Computed values

Ru6NbSc5 [Immm] by r2SCAN -> current spin polarization P (majority minus minority) 0.00 %, smallest principal value of the plasma frequency tensor 5.40 eV, largest plasma energy ħω_p along any direction 6.26 eV, resistivity–mean free path product 9.7 10⁻¹⁶ Ω m², resistivity–mean free path product along the most favorable axis 8.6 10⁻¹⁶ Ω m², highest ρλ among the transport axes 10.7 10⁻¹⁶ Ω m²
PdMo3 [Pm-3n] by r2SCAN -> current spin polarization P (majority minus minority) 0.00 %, smallest principal value of the plasma frequency tensor 4.94 eV, largest plasma energy ħω_p along any direction 4.94 eV, resistivity–mean free path product 8.9 10⁻¹⁶ Ω m², resistivity–mean free path product along the most favorable axis 8.9 10⁻¹⁶ Ω m², highest ρλ among the transport axes 8.9 10⁻¹⁶ Ω m²
Ir3Li [Imm2] by r2SCAN -> current spin polarization P (majority minus minority) 0.00 %, smallest principal value of the plasma frequency tensor 4.78 eV, largest plasma energy ħω_p along any direction 7.77 eV, resistivity–mean free path product 7.7 10⁻¹⁶ Ω m², resistivity–mean free path product along the most favorable axis 5.5 10⁻¹⁶ Ω m², highest ρλ among the transport axes 11.0 10⁻¹⁶ Ω m²
Ta2B (ditantalum boride) [I4/mcm] by r2SCAN -> current spin polarization P (majority minus minority) 0.00 %, smallest principal value of the plasma frequency tensor 3.68 eV, largest plasma energy ħω_p along any direction 6.03 eV, resistivity–mean free path product 12.4 10⁻¹⁶ Ω m², resistivity–mean free path product along the most favorable axis 7.6 10⁻¹⁶ Ω m², highest ρλ among the transport axes 18.3 10⁻¹⁶ Ω m²
In2Ag6Mg [P42/mnm] by r2SCAN -> current spin polarization P (majority minus minority) 0.00 %, smallest principal value of the plasma frequency tensor 6.95 eV, largest plasma energy ħω_p along any direction 7.10 eV, resistivity–mean free path product 11.7 10⁻¹⁶ Ω m², resistivity–mean free path product along the most favorable axis 11.6 10⁻¹⁶ Ω m², highest ρλ among the transport axes 12.1 10⁻¹⁶ Ω m²
Nb3In2Se4S2 [P-6m2] by r²SCAN+rVV10 -> current spin polarization P (majority minus minority) 0.00 %, root-mean-square Fermi speed ⟨v_F²⟩^(1/2) 3.19 10⁵ m/s, smallest principal value of the plasma frequency tensor 1.11 eV, resistivity–mean free path product 41.4 10⁻¹⁶ Ω m², resistivity–mean free path product along the most favorable axis 31.3 10⁻¹⁶ Ω m², highest ρλ among the transport axes 116.1 10⁻¹⁶ Ω m²
Sn4Sr3 [Cmcm] by r2SCAN -> current spin polarization P (majority minus minority) 0.00 %, smallest principal value of the plasma frequency tensor 1.56 eV, largest plasma energy ħω_p along any direction 2.79 eV, resistivity–mean free path product 44.1 10⁻¹⁶ Ω m², resistivity–mean free path product along the most favorable axis 31.9 10⁻¹⁶ Ω m², highest ρλ among the transport axes 81.0 10⁻¹⁶ Ω m²
K2Sb3S6 [C2/m] by r²SCAN+rVV10 -> current spin polarization P (majority minus minority) 0.00 %, root-mean-square Fermi speed ⟨v_F²⟩^(1/2) 2.26 10⁵ m/s, smallest principal value of the plasma frequency tensor 0.51 eV, resistivity–mean free path product 37.6 10⁻¹⁶ Ω m², resistivity–mean free path product along the most favorable axis 25.1 10⁻¹⁶ Ω m², highest ρλ among the transport axes 379.5 10⁻¹⁶ Ω m²
SbTe [P-3m1] by r2SCAN -> current spin polarization P (majority minus minority) 0.00 %, smallest principal value of the plasma frequency tensor 0.28 eV, largest plasma energy ħω_p along any direction 0.51 eV, resistivity–mean free path product along the most favorable axis 840.0 10⁻¹⁶ Ω m², root-mean-square Fermi speed ⟨v_F²⟩^(1/2) 3.98 10⁵ m/s, a-axis plasma frequency 0.51 eV
spinel Rh2CuSe4 by r²SCAN+rVV10 -> current spin polarization P (majority minus minority) 0.00 %, root-mean-square Fermi speed ⟨v_F²⟩^(1/2) 1.87 10⁵ m/s, smallest principal value of the plasma frequency tensor 1.93 eV, resistivity–mean free path product 26.8 10⁻¹⁶ Ω m², resistivity–mean free path product along the most favorable axis 26.8 10⁻¹⁶ Ω m², highest ρλ among the transport axes 26.8 10⁻¹⁶ Ω m²
Ni2MgY6 [Immm] by r2SCAN -> current spin polarization P (majority minus minority) 0.00 %, smallest principal value of the plasma frequency tensor 1.53 eV, largest plasma energy ħω_p along any direction 1.66 eV, resistivity–mean free path product 32.0 10⁻¹⁶ Ω m², resistivity–mean free path product along the most favorable axis 30.1 10⁻¹⁶ Ω m², highest ρλ among the transport axes 34.1 10⁻¹⁶ Ω m²
HgCs2SbBr6 [Fm-3m] by r²SCAN+rVV10 -> current spin polarization P (majority minus minority) 0.00 %, root-mean-square Fermi speed ⟨v_F²⟩^(1/2) 7.00 10⁵ m/s, smallest principal value of the plasma frequency tensor 2.60 eV, resistivity–mean free path product 52.3 10⁻¹⁶ Ω m², resistivity–mean free path product along the most favorable axis 52.3 10⁻¹⁶ Ω m², highest ρλ among the transport axes 52.3 10⁻¹⁶ Ω m²
HfTi4N4 [I4/m] by r2SCAN -> current spin polarization P (majority minus minority) 0.00 %, smallest principal value of the plasma frequency tensor 3.84 eV, largest plasma energy ħω_p along any direction 4.48 eV, resistivity–mean free path product 12.3 10⁻¹⁶ Ω m², resistivity–mean free path product along the most favorable axis 10.6 10⁻¹⁶ Ω m², highest ρλ among the transport axes 13.5 10⁻¹⁶ Ω m²
LaGeBi [Cmcm] by r²SCAN+rVV10 -> current spin polarization P (majority minus minority) 0.00 %, root-mean-square Fermi speed ⟨v_F²⟩^(1/2) 9.17 10⁵ m/s, smallest principal value of the plasma frequency tensor 1.74 eV, resistivity–mean free path product 23.2 10⁻¹⁶ Ω m², resistivity–mean free path product along the most favorable axis 16.0 10⁻¹⁶ Ω m², highest ρλ among the transport axes 86.7 10⁻¹⁶ Ω m²
A15 IrMo3 by r2SCAN -> current spin polarization P (majority minus minority) 0.00 %, smallest principal value of the plasma frequency tensor 4.32 eV, largest plasma energy ħω_p along any direction 4.32 eV, resistivity–mean free path product 9.4 10⁻¹⁶ Ω m², resistivity–mean free path product along the most favorable axis 9.4 10⁻¹⁶ Ω m², highest ρλ among the transport axes 9.4 10⁻¹⁶ Ω m²
ZrHfC2 [P4/mmm] by r2SCAN -> current spin polarization P (majority minus minority) 0.00 %, smallest principal value of the plasma frequency tensor 3.15 eV, largest plasma energy ħω_p along any direction 3.32 eV, resistivity–mean free path product 32.4 10⁻¹⁶ Ω m², resistivity–mean free path product along the most favorable axis 29.1 10⁻¹⁶ Ω m², highest ρλ among the transport axes 34.3 10⁻¹⁶ Ω m²
PtTa [P4/mmm] by r2SCAN -> current spin polarization P (majority minus minority) 0.00 %, smallest principal value of the plasma frequency tensor 6.23 eV, largest plasma energy ħω_p along any direction 6.74 eV, resistivity–mean free path product 8.8 10⁻¹⁶ Ω m², resistivity–mean free path product along the most favorable axis 8.4 10⁻¹⁶ Ω m², highest ρλ among the transport axes 9.8 10⁻¹⁶ Ω m²
Al4Hf2C5 [R-3m] by r2SCAN -> current spin polarization P (majority minus minority) 0.00 %, smallest principal value of the plasma frequency tensor 1.05 eV, largest plasma energy ħω_p along any direction 2.76 eV, resistivity–mean free path product 41.2 10⁻¹⁶ Ω m², resistivity–mean free path product along the most favorable axis 31.2 10⁻¹⁶ Ω m², highest ρλ among the transport axes 115.4 10⁻¹⁶ Ω m²
Ti3W [P21/m] by r2SCAN -> current spin polarization P (majority minus minority) 0.00 %, smallest principal value of the plasma frequency tensor 2.93 eV, largest plasma energy ħω_p along any direction 5.03 eV, resistivity–mean free path product 9.1 10⁻¹⁶ Ω m², resistivity–mean free path product along the most favorable axis 5.5 10⁻¹⁶ Ω m², highest ρλ among the transport axes 15.5 10⁻¹⁶ Ω m²
Th5As4Te [C2/m] by r²SCAN+rVV10 -> current spin polarization P (majority minus minority) 0.00 %, root-mean-square Fermi speed ⟨v_F²⟩^(1/2) 5.07 10⁵ m/s, smallest principal value of the plasma frequency tensor 3.68 eV, resistivity–mean free path product 17.9 10⁻¹⁶ Ω m², resistivity–mean free path product along the most favorable axis 17.2 10⁻¹⁶ Ω m², highest ρλ among the transport axes 19.0 10⁻¹⁶ Ω m²
D019 MoRh3 [P63/mmc] by r2SCAN -> current spin polarization P (majority minus minority) 0.00 %, smallest principal value of the plasma frequency tensor 4.78 eV, largest plasma energy ħω_p along any direction 4.84 eV, resistivity–mean free path product 9.2 10⁻¹⁶ Ω m², resistivity–mean free path product along the most favorable axis 8.2 10⁻¹⁶ Ω m², highest ρλ among the transport axes 9.7 10⁻¹⁶ Ω m²
Nb2N3 [Pnma] by r2SCAN -> current spin polarization P (majority minus minority) 0.00 %, smallest principal value of the plasma frequency tensor 1.68 eV, largest plasma energy ħω_p along any direction 3.54 eV, resistivity–mean free path product 25.2 10⁻¹⁶ Ω m², resistivity–mean free path product along the most favorable axis 13.8 10⁻¹⁶ Ω m², highest ρλ among the transport axes 61.9 10⁻¹⁶ Ω m²
Cs2Sb3Te6 [C2/m] by r²SCAN+rVV10 -> current spin polarization P (majority minus minority) 0.00 %, root-mean-square Fermi speed ⟨v_F²⟩^(1/2) 3.28 10⁵ m/s, smallest principal value of the plasma frequency tensor 1.14 eV, resistivity–mean free path product 55.5 10⁻¹⁶ Ω m², resistivity–mean free path product along the most favorable axis 37.7 10⁻¹⁶ Ω m², highest ρλ among the transport axes 118.6 10⁻¹⁶ Ω m²
NbZr4C5 [R-3m] by r2SCAN -> current spin polarization P (majority minus minority) 0.00 %, smallest principal value of the plasma frequency tensor 3.68 eV, largest plasma energy ħω_p along any direction 4.02 eV, resistivity–mean free path product 18.5 10⁻¹⁶ Ω m², resistivity–mean free path product along the most favorable axis 17.3 10⁻¹⁶ Ω m², highest ρλ among the transport axes 21.5 10⁻¹⁶ Ω m²
Bi6Al2Ca5 [Pbam] by r2SCAN -> current spin polarization P (majority minus minority) 0.00 %, smallest principal value of the plasma frequency tensor 0.83 eV, largest plasma energy ħω_p along any direction 2.05 eV, resistivity–mean free path product 81.6 10⁻¹⁶ Ω m², resistivity–mean free path product along the most favorable axis 60.9 10⁻¹⁶ Ω m², highest ρλ among the transport axes 256.2 10⁻¹⁶ Ω m²
rhombohedral nickel subselenide by r2SCAN -> current spin polarization P (majority minus minority) 0.00 %, smallest principal value of the plasma frequency tensor 3.27 eV, largest plasma energy ħω_p along any direction 3.28 eV, resistivity–mean free path product 18.3 10⁻¹⁶ Ω m², resistivity–mean free path product along the most favorable axis 18.2 10⁻¹⁶ Ω m², highest ρλ among the transport axes 18.4 10⁻¹⁶ Ω m²
MgTi4N5 [I4/m] by r2SCAN -> current spin polarization P (majority minus minority) 0.00 %, smallest principal value of the plasma frequency tensor 4.23 eV, largest plasma energy ħω_p along any direction 6.35 eV, resistivity–mean free path product 12.0 10⁻¹⁶ Ω m², resistivity–mean free path product along the most favorable axis 7.8 10⁻¹⁶ Ω m², highest ρλ among the transport axes 16.5 10⁻¹⁶ Ω m²
Nb5Te4 [I4/m] by r2SCAN -> current spin polarization P (majority minus minority) 0.00 %, smallest principal value of the plasma frequency tensor 2.47 eV, largest plasma energy ħω_p along any direction 3.16 eV, resistivity–mean free path product 24.3 10⁻¹⁶ Ω m², resistivity–mean free path product along the most favorable axis 16.6 10⁻¹⁶ Ω m², highest ρλ among the transport axes 31.7 10⁻¹⁶ Ω m²
VIrBe4 [P63mc] by r2SCAN -> current spin polarization P (majority minus minority) 46 %, smallest principal value of the plasma frequency tensor 2.30 eV, largest plasma energy ħω_p along any direction 3.11 eV, resistivity–mean free path product 19.3 10⁻¹⁶ Ω m², resistivity–mean free path product along the most favorable axis 17.2 10⁻¹⁶ Ω m², highest ρλ among the transport axes 25.3 10⁻¹⁶ Ω m²
Y4SrSe5 [R-3m] by r2SCAN -> current spin polarization P (majority minus minority) 0.00 %, smallest principal value of the plasma frequency tensor 2.16 eV, largest plasma energy ħω_p along any direction 4.43 eV, resistivity–mean free path product 22.3 10⁻¹⁶ Ω m², resistivity–mean free path product along the most favorable axis 17.0 10⁻¹⁶ Ω m², highest ρλ among the transport axes 59.1 10⁻¹⁶ Ω m²
Zn2Th2Te [R-3m] by r²SCAN+rVV10 -> current spin polarization P (majority minus minority) 0.00 %, root-mean-square Fermi speed ⟨v_F²⟩^(1/2) 2.65 10⁵ m/s, smallest principal value of the plasma frequency tensor 1.73 eV, resistivity–mean free path product 42.7 10⁻¹⁶ Ω m², resistivity–mean free path product along the most favorable axis 35.6 10⁻¹⁶ Ω m², highest ρλ among the transport axes 47.5 10⁻¹⁶ Ω m²
Bi2Pt2Cs [C2/m] by r²SCAN+rVV10 -> current spin polarization P (majority minus minority) 0.00 %, root-mean-square Fermi speed ⟨v_F²⟩^(1/2) 6.12 10⁵ m/s, smallest principal value of the plasma frequency tensor 0.85 eV, resistivity–mean free path product 25.0 10⁻¹⁶ Ω m², resistivity–mean free path product along the most favorable axis 15.1 10⁻¹⁶ Ω m², highest ρλ among the transport axes 320.6 10⁻¹⁶ Ω m²